According to r2SCAN+rVV10, RbCrP2Se2S5 [C2] has a modulus of the chromium nuclear quadrupole coupling e²Qq/h of 0.597 MHz, a position of the highest-frequency peak in the chromium NQR spectrum of 0.299 MHz, a zz component of the P electric-field-gradient tensor in its principal axis system of 3.15 ×10²¹ V/m², an EFG asymmetry parameter η at the P site of 0.27, a zz component of the Se electric-field-gradient tensor in its principal axis system of 41.7 ×10²¹ V/m² and an EFG asymmetry parameter η at the Se site of 0.47.

At the r²SCAN level, Al2 In1 Ir3 [P4/mmm] shows a 3p orbital population per Al atom (occupied states) of 2.1 and a centroid of the occupied Al 3p PDOS (E_F = 0) of -5.05 eV.